rev-vdW-DF2 predicts that splitting of Al(CH₃)₃* into Al(CH₃)₂* and CH₃* on the (110) face of molybdenum with preadsorbed chlorine at 5.3 × 10¹⁴ cm⁻² (slab area 1.12 × 10⁻¹⁴ cm² per cell) (remark: this method missed its lab check on clean surfaces' barriers; the layer rearranges into a higher form than its reference, and a lower one may exist) has an apparent activation energy relative to the gas-phase reactant of -1.00 eV.

LAK ΔSCF on r²SCAN geometries predicts that an O atom (neighbours Ga at 1.90 Å (which has 4 O), Ga at 1.95 Å (4 O), Ga at 2.16 Å (5 O), In at 2.29 Å (6 O); 2.85 Å from the defect) at an O vacancy holding one H (charge -1; as H on metal; the missing O was bonded to 1 In and 2 Ga; nearest metals Ga at 1.5 Å, In at 1.6 Å, Ga at 2.3 Å, Ga at 3.3 Å and In at 3.4 Å) in amorphous ternary oxide containing indium and gallium in a mole ratio of 1 to 2 (remark: not checked against measurements; a learned potential made the glass; metals trap two of the electrons, and in HSE06 such forms are almost never as stable as charge +1; without the cell's charged background, about 0.2 eV higher per unit of positive charge) has an O 1s binding energy relative to the average for oxygen in the defect-free film of 0.42 eV.

r²SCAN+rVV10 gives a Mo atom (in Cl2MoO2; bonded to 2 O and 2 Cl, and to Br of the surface) of reacted MoO2Cl2 (turned into BrCl2MoO2 (with Br from the slab, on Si)) on Si(100)-(2×1), with one Br on each dimer atom (coverage 0.85 per nm²) (remark: other products may be lower) a shortest Mo–O bond length of 1.65 Å, a longest Mo–O bond of 1.87 Å, a shortest Mo–Cl bond length of 2.30 Å, a longest Mo–Cl bond of 2.37 Å, a r(Mo_ads–Br_surf) of 2.41 Å and a vertical distance above the highest heavy atom of the adsorbate-free surface of 0.9 Å.

RPBE//rev-vdW-DF2 predicts that RuOF₄* on CH₃-precovered Ru(0001), 5.9 CH₃ nm⁻² (slab area 1.02 × 10⁻¹⁴ cm² per cell) (remark: the same calculation in rev-vdW-DF2 missed its lab check on clean surfaces) has an adsorption energy, with more negative values meaning stronger binding of -2.32 eV and a shift in adsorption energy vs. the clean surface (positive if weaker) of 0.67 eV.